Computed values

Q: What does r2SCAN+rVV10 give for Cs2LiIrCl6 (P-3m1)?
A: The splitting of the top two valence bands is 0.00 eV.